LAK on r2SCAN geometries run on low-density a-InGaZnO4 model with ρ = 5.53 g·cm⁻³, Ga atom (neighbours O at 1.82, 1.82, 1.89 and 1.89 Å; nearest metal Zn at 2.90 Å; 4.36 Å from the defect) at interstitial H (charge 0; as H on metal; nearest metals Zn at 1.8 Å, In at 2.2 Å, In at 3.0 Å, Zn at 3.1 Å and Zn at 3.3 Å) (remark: a learned potential made the glass; the structure isn't a minimum in HSE06; the isotropic part lacks core polarization; this form is never the stable one in HSE06) finished: Fermi contact term of the ⁶⁹Ga nucleus = 11.1 MHz, smallest-magnitude ⁶⁹Ga A-tensor principal value = 9.0 MHz, intermediate-magnitude principal value of the ⁶⁹Ga hyperfine tensor = 9.3 MHz, principal ⁶⁹Ga HFCC (largest in magnitude) = 15.2 MHz